formula	space group	case	method	remark	result
interstitial B inside the layer in free-standing monolayer 1T-HfS2	-	-	DFT-HSE06	the same atoms are lower as another defect; such values missed their lab check	(+/2+) defect level above the top of the valence band 0.79 eV; (+/2+) defect level below the bottom of the conduction band 1.39 eV; defect level ε(+2/+1) with respect to the vacuum level -6.26 eV
amorphous In-Ga-Zn-O (In:Ga:Zn = 2:3:1)	-	Ga atom (neighbours O at 1.86, 1.87 and 1.87 Å; H at 1.64 Å; nearest metal Ga at 3.01 Å; 1.64 Å from the defect) at interstitial H (charge -1; as H on metal; nearest metals Ga at 1.6 Å, In at 1.9 Å, Ga at 2.9 Å, In at 3.3 Å and Ga at 3.4 Å)	r²SCAN ΔSCF	not checked against measurements; a learned potential made the glass; usually not the lowest form at this charge; includes a lasting rearrangement of the glass; without the cell's charged background, about 0.2 eV higher per unit of positive charge	core-electron binding energy shift ΔCEBE of Ga 2p from the Ga mean in the defect-free film 0.08 eV
interstitial H near the interface of ZrO2/SiO2 on Si(001)	-	at 2.1 Å from interface 2 into a-SiO2 (first a-SiO2/ZrO2 interface), q = +1: bonded to 1 O, q = -1: bonded to 1 Zr	DFT-r2SCAN	one site in one model; shallow levels aren't counted	stable charge state at the Si VBM 1 e; stable charge state at the Si CBM -1 e
tetragonal ordered Mg0.5Zn0.5Se	P-4m2	rhodium on the magnesium site (Rh_Mg), ordered alloy	DFT-HSE06	-	shortest Rh–Se bond length, q = +2 2.38 Å; displacement of Rh from the lattice site in charge state +2 0.02 Å; shortest Rh–Se bond length, q = +1 2.41 Å; displacement of Rh from the lattice site in charge state +1 0.02 Å; shortest Rh–Se bond length, q = 0 2.49 Å; displacement of Rh from the lattice site in charge state 0 0.01 Å
bare m-HfO2(-111) surface	-	ligand transfer O* + MoF6 → O-MoF5* + F*, which hands F to a top Hf atom (originally bonded to 6 O), surface area of 1.31 nm² per cell	HSE06-D3(BJ)//r²SCAN+rVV10	not checked against measurements; a halogen has also taken the site of a surface O	minimum ΔE_rxn over the sites sampled (separated reactants → product) -3.91 eV
gaseous GaMe(NH2)2	-	name: diamido(methyl)gallium	binary-encounter-Bethe (BEB) theory on G0W0 levels//ωB97X-D3(BJ)	this method missed its lab check	maximum total EI cross section 12.0 Å²
rhombohedral IGZO	R3m	lithium on the gallium site (Li_Ga), ordered model, q = -2	HSE06 (partly with r²SCAN force constants) + T-matrix	not checked against measurements; the defect's scattering is probably a little low; a charged defect's resonance can depend on the cell's size; the real, disordered material conducts heat much less well	frequency of the lowest phonon-scattering resonance, sharp or broad, determined from scattering phase shifts 2.4 THz
Si(100)-(2×1):H, one H per surface dimer atom	-	reaction Si-H* + Sb(OEt)3 → Si-Sb(OEt)2* + EtOH (ligand exchange on a hydrogen-ended surface), A = 1.18 nm² per surface cell	transition-state theory on ωB97M-V//r²SCAN+rVV10	not checked against measurements	log10 of the surface reaction rate constant in s⁻¹, starting from the adsorbed state, at 100 °C -2.1; log10 of the surface reaction rate constant in s⁻¹, starting from the adsorbed state, at 200 °C 1.1; log10 of the surface reaction rate constant in s⁻¹, starting from the adsorbed state, at 300 °C 3.1; log10 of the surface reaction rate constant in s⁻¹, starting from the adsorbed state, at 400 °C 4.5
diamond (carbon)	-	vacancy-tin pair (Va_C–Sn_C), charge 0, spin 1, about D3d symmetry, nucleus: C with 4 C at 1.51 to 1.55 Å, 1.51 Å from the atom with the most spin, mean of 6 alike	r²SCAN on HSE06 geometries	in a test radical the isotropic part was over 25% off the all-electron value	¹³C Fermi contact term a -4.87 MHz; b(¹³C) (where A∥ = a + 2b) 0.44 MHz
amorphous Al2O3 on amorphous InGaZnO4	-	In atom (bonded to 5 O at 2.04 to 2.32 Å; 3.2 Å from the defect's centre; 0.9 Å into the amorphous InGaZnO4 from the interface) at an O vacancy with added N (charge +4; spin moment 1 μB; 3.4 Å into the amorphous InGaZnO4 from the interface) in a stack	PBEsol ΔSCF on HSE06 geometries	atoms' shifts narrowly missed their lab check; one small model of the interface; includes a wider rearrangement of the stack; an unsure alignment; atoms move off their sites; the defect has rebonded away from its first site	In 3d core-level shift in the initial-state approximation, relative to the average for atoms inside the amorphous InGaZnO4 in the absence of the defect 1.16 eV; In 3d final-state shift, referenced to the mean peak position in the interior of the pristine amorphous InGaZnO4 -0.09 eV
amorphous Ga-Zn oxide (Ga:Zn = 5:1)	-	O atom (neighbours Ga at 1.79 Å (which has 4 O), Zn at 1.94 Å (5 O), Ga at 1.97 Å (6 O)), defect-free, quenched sample 3	LAK ΔSCF on r²SCAN geometries	not checked against measurements; a learned potential made the glass	core-electron binding energy shift ΔCEBE of O 1s from the O mean in the defect-free film -0.31 eV
uncovered (110) face of tungsten	-	band of the C-C stretch of CH bonded to two C and Ru (mixed with the bend of CH bonded to two C and Ru; the higher in wavenumber of 2 such; 2 modes per cell) at the reacting site after the step RuCp2 → Ru(C5H5)* + C5H5*, in-plane cell area of 1.1 nm²	DFT-PBEsol	the product may have lower forms	average length of the bonds undergoing the stretching vibration 1.427 Å
surface-hydroxylated α-Al2O3(0001) with bridge-bonded OH at an areal density of 15.3 nm⁻²	-	band of the Al-O stretch of OH bonded to two Al (mixed with the Al-O stretch of OH bonded to two Al and Ti; the lower in wavenumber of 2 such; one mode per cell) at the reacting site after the step O-SiMe3* + TiCl4 → O-TiCl3* + SiMe3Cl (earlier: SiMe3(NMe2) binds at O-H and loses NMe2 as HNMe2), in-plane cell area of 1.4 nm²	rev-vdW-DF2	not checked against measurements; the product may have lower forms; less sure, as it couples to atoms that were held	surface-normal component of the infrared intensity per cell 8.5 km/mol
amorphous In-Ga-Zn-O (In:Ga:Zn = 2:1:3)	-	Ga atom (neighbours O at 1.81, 1.82, 1.83 and 2.00 Å; nearest metal In at 2.96 Å; 2.51 Å from the defect) at interstitial H (charge +1; as a hydroxyl; nearest metals Zn at 2.3 Å, Ga at 2.5 Å, Ga at 2.6 Å, In at 2.6 Å and In at 2.9 Å)	DFT-r2SCAN	not checked against measurements; a learned potential made the glass; without the cell's charged background, about 0.2 eV higher per unit of positive charge; with the core hole its sign may differ	initial-state Ga 1s core-level shift (CLS) from the mean Ga binding energy in the defect-free film -0.16 eV; defect-induced initial-state shift in the Ga 1s binding energy of the same atom 0.35 eV
amorphous oxide of Ga and Zn in the atomic ratio 2:1	-	O atom (bonded to 2 Ga and 2 Zn; 2.41 Å from the defect) at an O vacancy holding two H (charge 0; as two H on metals; the missing O was bonded to 2 Ga and 2 Zn; nearest metals Ga at 2.2 Å, Ga at 2.4 Å, Zn at 2.5 Å, Zn at 2.6 Å and Ga at 3.6 Å)	HSE06 on r²SCAN geometries	such values missed their lab check; a learned potential made the glass	nuclear quadrupole coupling constant C_Q of ¹⁷O 1.94 MHz
[Sn(H2O)5]²⁺(aq) + NH3(aq) ⇌ [Sn(NH3)(H2O)4]²⁺(aq) + H2O	-	-	ωB97M-V/SMD//B3LYP-D4 with 12 explicit outer waters plus a DLPNO-CCSD(T) correction found without them	the same calculation in ωB97M-V/SMD missed its lab check; the method's mean absolute error on like measurements is 2.3 log units	log10 of the stability constant at 25 °C 3.0
diffusion of the interstitial C along the coincidence interface of tetragonal MoSi2(110) with N-terminated wurtzite AlN(000-1)	-	coincidence-site match of 4:9 surface cells, θ = 0.1°, AlN strain -2.8%, -3.1%	DFT-PBEsol	the same calculation in r2SCAN missed its lab check; an idealized interface	defect segregation energy with respect to bulk MoSi2 (negative = bound) -3.34 eV
H-covered GaN(0001)	-	reaction AlCH3(g) + H* → AlH(CH3)* (insertion in a surface bond) at a surface Ga atom, H on three top atoms in four, 1.05 nm² cell	transition-state theory on rev-vdW-DF2//r²SCAN+rVV10	not checked against measurements; a higher saddle may lie on the way; a lower path may exist	log10(rate/s⁻¹) per free site from the gas at 1 Torr, 900 °C 1.4; log10(rate/s⁻¹) per free site from the gas at 1 Torr, 1100 °C 1.5; log10 of the surface reaction rate constant in s⁻¹, starting from the adsorbed state, at 700 °C -0.5; log10 of the surface reaction rate constant in s⁻¹, starting from the adsorbed state, at 900 °C 1.9; log10 of the surface reaction rate constant in s⁻¹, starting from the adsorbed state, at 1100 °C 3.5
reaction of adsorbed MoO(OH)Br2 with adsorbed hydrogen to form adsorbed MoOBr2 and adsorbed H2O on Mo/Si-terminated tetragonal MoSi2(110)	-	-	RPBE//rev-vdW-DF2	this method puts whole depositions too far uphill	ΔE of reaction with adsorbates at infinite separation 0.36 eV
gallium monoarsenide	-	oxygen on the arsenic site (O_As), spin-polarized, total moment 0 μB at charge state +1 and 1 μB at charge state 0	r²SCAN + one-dimensional multiphonon theory with HSE06 coupling	one charge is never the lowest (negative U); from an extrapolated curve; such values missed their lab check badly, and real capture can be far faster	σp (direct multiphonon, 300 K, q = 0) 2e-16 cm²
trigonal intermetallic Cu2Al3	P-3m1	O at a vacancy of Cu near Cu on Al's site, in place of one Al atom on the 2d site	DFT-r2SCAN	-	ΔV_rel, 180-site supercell -3.5 Å^3; distance from the point-defect atom to the closest aluminum atom 1.78 Å
antiparallel AbbA CbbC stacking of bilayer GaSe-prototype AlTe	-	atomic planes listed from the bottom, A/B/C for anions and a/b/c for cations	rev-vdW-DF2	not checked against measurements; sensitive to the choice of valence shells	energy relative to AbbA BaaB stacking -0.79 meV per unit cell; interlayer separation measured between the facing planes of atoms 3.452 Å
Si vacancy near the interface of pseudomorphic Si0.5Ge0.5 on Si(001)	-	Si0.5Ge0.5 side of interface 1, d = 2.1 Å, NN = 1 Ge + 3 Si	DFT-HSE06	one site in one model; this method missed its lab check	effective electron correlation energy, U_eff, of the defect in charge state -1 0.31 eV
low-cristobalite SiO2 (101) facet terminated by single silanols at 4.9/nm²	-	C atom (bonded to 2 H, C and Al; C-C 1.54 Å, C-Al 1.97 Å) of intact adsorbed AlEt2Cl, coverage 0.61 × 10¹⁴ cm⁻²	PBEsol ΔSCF on r²SCAN+rVV10 geometries	not checked against measurements	core-level C 1s binding-energy shift (relative to C bonded to 2 H, C and Al in gaseous AlEt2Cl) -0.85 eV
CuAu-ordered Ga0.5Al0.5As	-	cerium on the gallium site (Ce_Ga), ordered alloy	DFT-r2SCAN	-	QTAIM charge of the Ce atom with the defect in the +1 charge state 1.65 e; QTAIM charge of the Ce atom with the defect in the 0 charge state 1.62 e
polar orthorhombic (Pca21) HfO2 with La on 12.5% of the cation sites and Mo on 6.25% of the cation sites	-	stress-free, one Hf26La4Mo2O64 SQS, monodomain, 1 = long axis, 3 = polarization direction with fluorite as the nonpolar reference	DFT-r2SCAN	not checked against measurements	d33,f (clamped film, along c) -5.55 pm/V
SiO2 on the polar planes of GaN	-	Si atom (bonded to 2 O at 1.57 to 1.67 Å, 1 N at 1.80 Å and 1 Si at 2.37 Å; 1.5 Å from the defect's centre; 1.0 Å into the amorphous SiO2 from the interface at the N face (000-1) of GaN) at an O vacancy (charge 0; 1.3 Å into the amorphous SiO2 from the interface at the N face (000-1) of GaN) in a stack	r²SCAN ΔSCF on HSE06 geometries	atoms' shifts narrowly missed their lab check; one small model of the interface; the frozen core made Si's shifts 12% too large in test molecules	Si 2p binding energy shift relative to the average inside the defect-free amorphous SiO2 -1.67 eV
Cl/Si0.5Ge0.5(100)-(2×1) at a coverage of one Cl on each dimer atom	-	etch step (*Si)GeCl3 → *SiCl + GeCl2(g) (GeCl2 leaving; once the site has reacted with 2 HCl), Ge center with initial d(Ge–Cl) = 2.15, 2.15, 2.15 Å and d(Ge–Si) = 2.43 Å, breaking both the 2.15 and 2.43 Å bonds, cell area 1.22 nm²	transition-state theory on HSE06-D3(BJ)//r²SCAN+rVV10	r2SCAN+rVV10 missed its lab check on barriers; includes the strain of a crowded layer; one random arrangement of the alloy	log10 of the barrier-crossing rate constant in s⁻¹ at 25 °C -2.7; log10 of the barrier-crossing rate constant in s⁻¹ at 250 °C 4.0; log10 of the barrier-crossing rate constant in s⁻¹ at 600 °C 7.5
the aqueous cleavage of the Cd-Se bond of Cd(OH)(H2O)2-SeH (a cluster model of CdSe) by H3PO4	-	3 further explicit waters, etchant at 1 mol/L, direct path with no adduct	PBE0-D3(BJ)/SMD//B3LYP-D4	this method missed its lab check; includes the metal's uptake of water; the metal may hold too few waters	ΔGRC relative to isolated reactants (T = 25 °C) -60.0 kJ mol⁻¹; Gibbs energy of the transition state relative to the separated reactants (2 Cd-O bonds form and Cd-Se breaks, 25 °C) -2.6 kJ/mol; Gibbs energy ΔG of the post-reactive complex relative to the reactants at infinite separation (25 °C) -14.2 kJ mol⁻¹
reaction Ru(PhEt)(chd)* → Ru(PhEt)* + chd* on Ru(10-15) precovered with 5.9 CO per nm²	-	1.69 nm² cell, PhEt: ethylbenzene, chd: 1,3-cyclohexadiene	harmonic transition-state theory on RPBE//rev-vdW-DF2	the barrier may be far too high, as the path may not begin at the reactant's lowest pose; the barrier may be far too high, as the top wasn't joined to the reactant; no saddle, as the path falls straight to the products; may be too fast, as any rise to the separated fragments isn't counted	log10(sr) at 300 °C, with sr the reactive sticking coefficient without blocking by the layer -14.3
CH3 adsorbed on Si-terminated tetragonal WSi2(112) precovered with 16.9 F per nm²	-	1.24 nm² cell	rev-vdW-DF2	the surface itself rearranges; the layer has a lower arrangement that the search missed; may include a further rebuilding of the surface	minimum adsorbate–surface C–Si distance 1.85 Å; C–H bond length in the adsorbate 1.10 Å
a single Ta adatom on monolayer MoTe2	-	unreacted with the surface	DFT-PBEsol	the same calculation in r2SCAN+rVV10 missed its lab check; rests on an intact structure that is metastable against reacting with the surface	binding energy relative to the free atom (positive = bound) 2.76 eV